Simulation summary

Compound & Symmetry & Theory & Remark & Formation energy [eV atom⁻¹] \\
\hline
Cs$_2$BaCd$_2$Te$_4$ & C2/m & PBEsol & - & -1.0 \\
KAuS$_3$ & C2/c & WC & doubtful: it includes the strain energy of another functional's geometry & -0.4 \\
LiCuHPS$_4$ & P1 & PET-OMAD-S (machine-learned potential) & - & -0.5 \\
InSb$_5$Te$_9$ & P3m1 & rVV10 & - & -0.1 \\